Computed values

1. a-InGaZnO₄, O atom (bonded to 2 In and 2 Ga; 3.29 Å from the defect) at interstitial H (charge -1; as H on metal; nearest metals Ga at 1.8 Å, In at 2.0 Å, Ga at 2.9 Å, In at 2.9 Å and In at 3.0 Å): r2SCAN (remark: not checked against measurements; a learned potential made the glass; usually not the lowest form at this charge; without the cell's charged background, about 0.2 eV higher per unit of positive charge; with the core hole its sign may differ) initial-state O 1s binding-energy shift (relative to its element's mean in the defect-free film) -0.04 eV, initial-state O 1s binding-energy shift (relative to the same atom without the defect) -0.15 eV